Calculated properties

When substitutional S on Al sites at the Σ3 (111)[1-10] STGB in CsCl-structured RuAl (boundary loaded with 1.62 solute atoms per nm²) is calculated with r²SCAN (remark: not checked against measurements), the segregation energy relative to the equivalent site in bulk RuAl (negative if bound), most stable site is -0.52 eV.